1. Au5Cd (space group P-62m): HSE electronic density of states near the Fermi level (within about 0.2 eV) 0.233 states/eV per atom
2. CoGe2Hf (space group P4/nmm): SevenNet-0 (machine-learned potential) minimum optical phonon frequency ω_min at the Γ point (imaginary modes negative) 72.11 cm⁻¹